Calculated properties

formula & space group & system & functional & ionization potential [eV] \\
\hline
InTe & C2/m & (110) surface, 12.4 Å film & GGA-PBEsol & 5.17 \\